DFT results

Within r²SCAN+rVV10, a slab model of the tetragonal ZrO2 (112) surface (P42/nmc, free-standing, 5 cation layers) (symmetry-restricted bare slab, Miller indices for a 3.6 × 3.6 × 5.2 Å cell) (remark: not checked against measurements; keeps its phase only while its symmetry is held) is found to have a mean interplanar spacing of cation planes 1 and 2 over both film surfaces, indexed from each surface inwards of 1.475 Å and a mean interplanar spacing of cation planes 2 and 3 over both film surfaces, indexed from each surface inwards of 1.942 Å.
A C atom (in C4H8O; bonded to 3 H and C) of reacted butanal (turned into C4H9O2 (with OH from the slab, on Ti)) on TiN(111) with a mixed O/OH termination (O:OH = 2:1) filling all sites of the next N layer (adsorbate coverage of 1.08 per nm²) was studied in r²SCAN ΔSCF on r²SCAN+rVV10 geometries (remark: not checked against measurements; an idealized termination; other products may be lower), where its initial-state part of the C 1s shift (relative to C bonded to 3 H and C in gaseous butanal, after adding the adsorbate-free surface's work function) equals -0.56 eV.
2H-MoTe2 (P63/mmc) with As on 2.08% of the Te sites (5.4×10²⁰ cm⁻³) (bulk layered crystal, periodic array of neutral dopants, at the undoped r2SCAN+rVV10 lattice, no spin-orbit coupling) was studied in TASK on r²SCAN+rVV10 geometries (remark: the same calculation in HSE06 missed its lab check), where its calculated doping-induced band gap change between the host-like band edges equals -0.106 eV.
Within r²SCAN with a full core hole, an O atom (neighbours In at 2.04 Å (which has 6 O), In at 2.14 Å (5 O), In at 2.15 Å (7 O); 3.4 Å from the defect) at an O vacancy (charge 0; the missing O was bonded to 1 In and 2 Ga; nearest metals Ga at 1.4 Å, Ga at 1.6 Å, In at 2.6 Å, In at 3.8 Å and In at 3.9 Å) in amorphous In-Ga oxide (In:Ga = 1:1) (1 eV broadening, energy scale calibrated to ZnO's measured peak) (remark: such values missed their lab check; a learned potential made the glass) is found to have a location of the 5th of 5 maxima in the O K-edge absorption cross-section of 546.7 eV.
Within HSE06, a P atom occupying a Si lattice site in low quartz (silica) (M_tot = 1 μ_B at q = 0, M_tot = 0 μ_B at q = -1, metastable state at q = -1) (remark: one charge is never the lowest (negative U)) is found to have a generalised configuration coordinate offset ΔQ between the 0 and -1 charge states of 2.58 amu^½ Å and a maximum displacement of any atom between the q = 0 and q = -1 geometries of 0.25 Å.
An O atom (bonded to 1 In and 3 Zn; 3.15 Å from the defect) at an O vacancy holding one H (charge +1; as H on metal; the missing O was bonded to 2 In and 2 Zn; nearest metals In at 2.1 Å, Zn at 2.2 Å, In at 2.5 Å, Zn at 2.7 Å and Zn at 2.7 Å) in amorphous In-Zn oxide (In:Zn = 1:3) was studied in LAK on r²SCAN geometries (remark: such values missed their lab check; a learned potential made the glass), where its NQCC C_Q for ¹⁷O equals 3.23 MHz.
C15 Ir2Sc (space group Fd-3m) (r2SCAN-relaxed structure) was studied in HSE06 (remark: the lattice has imaginary phonons at 295 K in one or more functionals), where its specific Sharvin conductance, (001) plane equals 0.389 ×10¹⁵ S/m², its specific Sharvin conductance, (110) plane equals 0.371 ×10¹⁵ S/m² and its specific Sharvin conductance, (111) plane equals 0.370 ×10¹⁵ S/m².
N on O's site in amorphous In-Ga oxide (In:Ga = 3:1) (at an O site originally bonded to Ga at 1.82 Å, In at 2.23 Å, In at 2.24 Å, Fermi level at the conduction band minimum, against ½N2 and ½O2) was studied in DD-PBE0 (remark: a learned potential made the glass; not checked against measurements, and a related check on crystals missed; one site in one model), where its E_f (q = +1) equals 5.21 eV and its E_f (q = -1) equals 3.62 eV.
Within r²SCAN, Te-doped polar orthorhombic HfO2 (Pca2₁) with Te on 12.5% of cation sites (stress-free, one Hf28Te4O64 SQS, monodomain, 1 = long axis, 3 = polarization direction with fluorite as the nonpolar reference) (remark: not checked against measurements) is found to have a piezoelectric tensor component d31 of -4.5 pm/V, a piezoelectric tensor component d32 of -1.0 pm/V, a piezoelectric tensor component d15 of -5.6 pm/V and a piezoelectric tensor component d24 of 6.6 pm/V.
Ca/Hf co-substituted AlN in the layered hexagonal phase, kept flat, with cation-site fractions of 8.33% and 8.33%, respectively (fully relaxed, single Al40Ca4Hf4N48 SQS) was studied in HSE06 on r²SCAN+rVV10 geometries (remark: not checked against measurements), where its energy relative to the wurtzite phase equals 188.7 meV per formula unit.
Ca-substituted polar orthorhombic ZrO2 with Ca on 3.12% of cation sites and 1.56% of the O sites vacant to compensate it (ε = +2% (biaxial), (111) film, Zr31CaO63 SQS supercell, uniform P reversal, oxygen moving across the cation planes via a Pbcm structure) was studied in HSE06 on r²SCAN+rVV10 geometries, where its calculated electronic band gap (at the transition state) equals 4.9 eV.
An Al atom (in AlClHO; bonded to O and Cl, and to 3 O of the surface) of the adsorbed product of the step O-AlCl2* + H2O → O-AlCl(OH)* + HCl (earlier: AlCl3 monomer binds at O-H and loses Cl as HCl) on (0001)-oriented α-Al2O3 with its surface hydroxylated to 15.3 bridging OH per nm² (adsorbate coverage of 0.73 per nm²) was studied in r²SCAN ΔSCF on r²SCAN+rVV10 geometries (remark: not checked against measurements; the product may have lower forms), where its Al 2p3/2 core-level shift with respect to Al bound to 3 Cl atoms in gaseous AlCl3 equals -4.42 eV, its Al 2p3/2 initial-state shift vs. Al bound to 3 Cl in AlCl3(g) equals -3.63 eV and its core-hole screening part of the Al 2p3/2 CLS relative to Al coordinated to 3 Cl in an isolated AlCl3 molecule equals -0.79 eV.